Within DFT-HSE06, a defect pair of the oxygen self-interstitial and molybdenum substituting for indium (O_i–Mo_In) in c-In2O3 (charge 0, spin 1/2, on the In site with 6 O at a mean 2.19 Å, about C1 symmetry, nucleus: In with 6 O at 2.12 to 2.22 Å, 3.66 Å from the atom with the most spin) (remark: rough, as it's sensitive to the k-mesh; the isotropic part lacks core polarization) is found to have a principal ¹¹⁵In hyperfine value (smallest in size) of 37.6 MHz, a principal ¹¹⁵In hyperfine value (middle in size) of 38.0 MHz and a principal ¹¹⁵In hyperfine value (largest in size) of 44.1 MHz.
A defect pair of a vacant phosphorus site and tin substituting for indium (VP–SnIn) in zincblende InP in F-43m, no. 216 (charge +1, spin 1/2, about Cs symmetry, nucleus: In with 4 P at 2.55 to 2.57 Å, 7.22 Å from the atom with the most spin) was studied in DFT-HSE06 (remark: this charge is never the stable one; rough, as it's sensitive to the k-mesh; the isotropic part lacks core polarization), where its principal ¹¹⁵In hyperfine value (smallest in size) equals 46.6 MHz, its principal ¹¹⁵In hyperfine value (middle in size) equals 47.4 MHz and its principal ¹¹⁵In hyperfine value (largest in size) equals 54.6 MHz.